Computed values

r2SCAN with HSE06 band edges run on potassium scandium fluoride (KSc2F7) (Cmmm), Zr at the Sc position (Zr(Sc)) finished: E(+/0) - E_VBM = 7.17 eV, donor ionization energy (+/0) = 1.17 eV
r2SCAN+rVV10 run on C8H10K4O13 (C2), (20-1) surface, ending in H over O, from the bulk band edges finished: valence band maximum below the vacuum level = 4.98 eV